Simulation summary

## tetragonal EuNi2As2 (I4/mmm), (001)-plane biaxial strain: +0.8%
DFT-PBE results
remark: doubtful
DOS near EF (about ±0.2 eV): 0.958 states/eV per atom
electron spin polarization in an energy window around EF: 49.38 %

## TaS2 (tantalum disulfide), two-dimensional (2D) nanosheet, ε_biax = +1% in plane
MS2 results
DOS near EF (about ±0.2 eV): 0.513 states/eV per atom
strain energy: 2.315 meV per atom
mean normal membrane stress (tension positive): 1.200 N/m

## tetragonal Mn2PtNi5 (P4/mmm)
LAK results
DOS near EF (about ±0.2 eV): 0.389 states/eV per atom
electron spin polarization in an energy window around EF: -27.54 %
maximum atom-resolved spin moment: 3.679 Bohr magnetons

## orthorhombic CoNi3B2 (Fmm2)
DFT-PBEsol results
DOS near EF (about ±0.2 eV): 0.732 states/eV per atom
electron spin polarization in an energy window around EF: -15.37 %
maximum atom-resolved spin moment: 0.663 Bohr magnetons

## trigonal Al3Te2S (P-3m1)
DFT-r2SCAN results
remark: doubtful
DOS near EF (about ±0.2 eV): 0.445 states/eV per atom

## β1-divanadium hydride
vdW-DF-cx results
DOS near EF (about ±0.2 eV): 0.725 states/eV per atom
average band velocity magnitude at EF: 3.383 10⁵ m/s

## rhombohedral Ga2NP (R3m), [0001] axis strained uniaxially by -2.4%
SCAN results
DOS near EF (about ±0.2 eV): 0.045 states/eV per atom

## Mo (Im-3m), +1.6% biaxial strain in the (001) plane
DFT-PBEsol results
DOS near EF (about ±0.2 eV): 0.631 states/eV per atom
average band velocity magnitude at EF: 7.780 10⁵ m/s
strain energy: 13.40 meV per atom
mean in-plane stress σ∥ (positive = tensile): 8.379 GPa

## Si5CGe4 (R3m)
GFN1-xTB (tight binding) results
DOS near EF (about ±0.2 eV): 0.062 states/eV per atom

## rhombohedral PtCu5Al2 (R-3m)
TPSS results
DOS near EF (about ±0.2 eV): 0.269 states/eV per atom

## tetragonal ScZnTlC2 (P-4m2), at 20 gigapascals
DFT (LDA) results
remark: doubtful
DOS near EF (about ±0.2 eV): 0.073 states/eV per atom

## trigonal CdHgAsCl (P3m1)
DFT-PBE results
DOS near EF (about ±0.2 eV): 0.160 states/eV per atom

## rhombohedral Ta2NbVC3 (R3m), at 10 gigapascals
DFT-PBEsol results
DOS near EF (about ±0.2 eV): 0.426 states/eV per atom

## h-zirconium ruthenium phosphide (P-62m)
DFT-PBEsol results
DOS near EF (about ±0.2 eV): 0.629 states/eV per atom

## cubic Fe7Co (Im-3m), (001) plane strained biaxially by +2%, remaining dimensions unchanged
DFT-r2SCAN results
DOS near EF (about ±0.2 eV): 0.713 states/eV per atom
electron spin polarization in an energy window around EF: -62.72 %
maximum atom-resolved spin moment: 2.774 Bohr magnetons
strain energy: 11.16 meV per atom
mean in-plane stress σ∥ (positive = tensile): 7.375 GPa

## monoclinic Pt2GeSi (P21)
DFT-PBEsol results
DOS near EF (about ±0.2 eV): 0.229 states/eV per atom

## L12 FePt3 (Pm-3m)
DFT-PBEsol results
remark: not the ground state
DOS near EF (about ±0.2 eV): 1.115 states/eV per atom
average band velocity magnitude at EF: 2.984 10⁵ m/s
electron spin polarization in an energy window around EF: -39.37 %
maximum atom-resolved spin moment: 3.115 Bohr magnetons
observed: ordered moment = 3.3 μB (Cu3Au type, for Fe, 0 K, saturation moment)

## TaWO4, two-dimensional (2D) nanosheet
RPBE results
remark: doubtful
DOS near EF (about ±0.2 eV): 0.282 states/eV per atom

## orthorhombic Sn2PBr (Amm2), at 1.5 gigapascals
optB86b-vdW results
remark: doubtful
DOS near EF (about ±0.2 eV): 0.059 states/eV per atom

## hexagonal Ta2VN3 (P-6), (0001) plane strained biaxially by -2.25%, remaining dimensions unchanged
DFT (LDA) results
remark: doubtful
DOS near EF (about ±0.2 eV): 0.174 states/eV per atom

## hcp yttrium
DFT-PBE results
DOS near EF (about ±0.2 eV): 1.986 states/eV per atom
average band velocity magnitude at EF: 2.572 10⁵ m/s

## monoclinic Au2Ag3Pd3In2 (Pm), Pm-type order, 58% pairs of dissimilar atoms
DFT-PBE results
DOS near EF (about ±0.2 eV): 0.339 states/eV per atom

## tetragonal Sr2HfNbO6 (P4/mmm), [110] axis strained uniaxially by +2.25%
TPSS results
DOS near EF (about ±0.2 eV): 0.250 states/eV per atom

## tetragonal Fe6PdNi (P4/mmm), (001) plane strained biaxially by -4.5%, remaining dimensions unchanged
optB88-vdW results
DOS near EF (about ±0.2 eV): 1.249 states/eV per atom
electron spin polarization in an energy window around EF: -25.02 %
maximum atom-resolved spin moment: 2.362 Bohr magnetons

## hexagonal FeSe (iron(II) selenide) (P63/mmc), [1-100] axis strained uniaxially by -0.75%
DFT-PBEsol results
DOS near EF (about ±0.2 eV): 1.047 states/eV per atom
average band velocity magnitude at EF: 2.692 10⁵ m/s
electron spin polarization in an energy window around EF: -36.86 %
maximum atom-resolved spin moment: 1.736 Bohr magnetons
strain energy: 0.284 meV per atom
longitudinal stress in uniaxial tension (+) or compression (−): -0.835 GPa

## trigonal Mo2Rh3 (P-3m1), at 10 gigapascals
DFT-PBE results
DOS near EF (about ±0.2 eV): 1.224 states/eV per atom

## Fe2Ni (P-3m1), +1.5% biaxial strain in the (10-10) plane, other dimensions held
DFT-PBEsol results
DOS near EF (about ±0.2 eV): 1.264 states/eV per atom
average band velocity magnitude at EF: 2.590 10⁵ m/s
electron spin polarization in an energy window around EF: -63.07 %
maximum atom-resolved spin moment: 2.497 Bohr magnetons
mean in-plane stress σ∥ (positive = tensile): 6.193 GPa

## tetragonal Cd2Mn3O5 (I4/mmm)
DFT-PBEsol results
DOS near EF (about ±0.2 eV): 0.194 states/eV per atom
electron spin polarization in an energy window around EF: 64.91 %
maximum atom-resolved spin moment: 4.476 Bohr magnetons

## rhombohedral NiFe (R-3m)
PW91 results
DOS near EF (about ±0.2 eV): 0.905 states/eV per atom
average band velocity magnitude at EF: 3.520 10⁵ m/s
electron spin polarization in an energy window around EF: -45.14 %
maximum atom-resolved spin moment: 2.402 Bohr magnetons
observed: Fe0.5Ni0.5 (alloy, Fm-3m): ordered moment = 2.6 μB (for Fe, neutron diffraction and magnetometry)

## monoclinic Co6Pd (C2/m), (100)-plane biaxial strain: -2%
DFT-PBEsol results
DOS near EF (about ±0.2 eV): 1.061 states/eV per atom
electron spin polarization in an energy window around EF: -70.67 %
maximum atom-resolved spin moment: 1.676 Bohr magnetons
mean in-plane stress σ∥ (positive = tensile): -6.631 GPa

## YVS6, two-dimensional (2D) nanosheet, ε_biax = +4.8% in plane
r2SCAN+rVV10 results
DOS near EF (about ±0.2 eV): 0.430 states/eV per atom
electron spin polarization in an energy window around EF: 57.71 %
maximum atom-resolved spin moment: 1.153 Bohr magnetons

## rock-salt ScN (Fm-3m)
WC results
DOS near EF (about ±0.2 eV): 0.027 states/eV per atom